{"formula": "AgK2Te4V", "sg": "Fddd, orthorhombic", "xc": "PBEsol", "directional harmonic mean hole mass ⟨1/mh*⟩⁻¹ [m₀]": 0.754}
{"formula": "2H-LiNbS2", "sg": "P63/mmc, hexagonal", "case": "pressurized to 8 GPa", "xc": "HSE06@PBE", "computed band gap [eV]": 1.1}
{"formula": "BaHf2O6Sr", "sg": "P4/mmm, tetragonal", "case": "-1% biaxial strain parallel to (100)", "xc": "PBEsol", "energy difference ΔE with respect to the unstrained lattice [meV per atom]": 3.898, "⟨σ∥⟩ (tension positive) [GPa]": -4.280}
{"formula": "NaLiNb2O6", "sg": "R3", "case": "+3% biaxial strain in the (11-20) plane", "xc": "PBEsol", "length of lattice vector c [Å]": 15.26, "ρ_calc [g/cm^3]": 4.177, "average nearest-neighbour interatomic distance [Å]": 1.961, "min. Li–1NN distance [Å]": 2.149, "maximum distance from Li to its first-shell neighbors [Å]": 2.572, "lattice strain perpendicular to the (11-20) planes [%]": -1.788}
{"formula": "FeH2Zr", "sg": "Cmmm, orthorhombic", "xc": "TPSS", "remark": "doubtful: it includes the strain energy of another functional's geometry", "formation energy per atom [eV/atom]": -0.2}
{"formula": "cubic perovskite PbSnO3", "sg": "Pm-3m", "xc": "PBE", "wavenumber of the lowest-lying optical phonon at the Brillouin zone centre (negative if imaginary) [cm-1]": -111.0}
{"formula": "gallium monophosphide (GaP)", "xc": "PBE", "static relative permittivity": 13, "lab value": "static permittivity = 11 (cubic)"}
{"formula": "TaNbAsP", "sg": "Imm2", "case": "+1.5% biaxial strain in the (001) plane, other dimensions held", "xc": "r²SCAN", "remark": "doubtful: the average over energy may be far from the value at the Fermi level itself, and can even change the other way", "density of electronic states g(E) within roughly 0.2 eV on either side of the Fermi level [states/eV per atom]": 0.158}